Computed values

| Compound | Symmetry | Case | Theory | Remark | E_a of Nb net-transport diffusivity (not tracer) at 300 °C, ∥ c [eV] | log10 D_Nb (cm²/s) at 100 °C, ∥ c, net transport, not tracer | log10 D_Nb (cm²/s) at 300 °C, ∥ c, net transport, not tracer | log10 D_Nb (cm²/s) at 400 °C, ∥ c, net transport, not tracer |
|---|---|---|---|---|---|---|---|---|
| Al3Nb | I4/mmm | 0.2 at.% excess Nb, D022 structure | PBEsol + transition-state theory with r2SCAN vibrations | the same calculation in r2SCAN missed its lab check on diffusion in compounds; leaves out a mechanism that could be faster; a lower path may exist | 2.77 | -41.2 | -28.1 | -24.5 |